Simulation summary

We ran HSE06 hybrid DFT on Ni2Cu in No. 15 and found that its near-Fermi-level density of states (DOS, window half-width ≈ 0.2 eV) is 0.316 states/eV per atom, its spin polarisation of the electronic states near the Fermi level is -26.46 % and its maximum atom-resolved spin moment is 0.911 Bohr magnetons.
When Zr4NiBi2 (101) in No. 140 (4.6 Å thick film) is calculated with HSE06 hybrid DFT (remark: doubtful: it includes the strain energy of another functional's geometry), the surface energy γ is 1.25 J m⁻².
When the (001) surface of MgScGa in Pnma (16.6 Å film) is calculated with BEEF-vdW, the work function φ is 4.04 eV.
We ran SevenNet-l3i5+D3(BJ) (machine-learned potential) on Sc_i^{0} in YScN2 in No. 12 (32-atom cell, chemical potentials of the pure elements) and found that its E_form is 4.80 eV.